Calculated properties

At the PBE level, Y<sub>4</sub>P<sub>2</sub>O<sub>3</sub> (P-6m2, No. 187) shows a volume of 18.4 Å³ per atom.
According to BLYP, ZrTaTi<sub>2</sub>Si<sub>4</sub> (Pmmm, No. 47) (remark: doubtful: it includes the strain energy of another functional's geometry) has a formation energy of -0.19 eV per atom.
According to MACE-MPA-0 (machine-learned potential), Ga<sub>2</sub>AlPAs<sub>2</sub> (P3m1, No. 156) (under uniaxial strain of -1.2% in the [0001] direction) has a volume of 22.4 Å³ per atom.
At the PBEsol+D3(BJ) level, GaBP2 (R3m) shows a volume of 15.5 Å³ per atom.